DFT results

r²SCAN gives GePtY (Pnma) a calculated electronic band gap of 0.00 eV.
HSE06 with spin-orbit coupling predicts that Sb3Se6Y (P21/m) has a calculated electronic band gap of 0.94 eV.